DFT results

Q: What does r2SCAN+D4 give for As2TeSe2 [P1]?
A: The V/N is 28.9 A^3/atom.

Task: estimate the GGA-PBE result for IrMn3Pd2 [P4/mmm, tetragonal].
Answer: V/N 14.2 A^3/atom